TiRhBi (F-43m) by r2SCAN => electron band mass 0.69 m_0
Cs1 K1 O6 Ta2 (Fm-3m, cubic) by r2SCAN => electron band mass 0.42 m_0
Br3 Cl3 Cs2 In1 Na1 (Fmm2, orthorhombic) by LDA => electron band mass 0.35 m_0
Cd1 Hg1 Te4 Zn2 (P-4m2, tetragonal) by mTASK => electron band mass 0.11 m_0